Q: What does optB86b-vdW give for Vac_Te⁰ (site 6 of 6) in CdHg3Zn2Te6 (cadmium mercury zinc telluride) (P3m1) (pure-element reservoirs, 36-atom supercell) (remark: doubtful: it includes the strain energy of another functional's geometry)?
A: The formation enthalpy is 0.85 eV.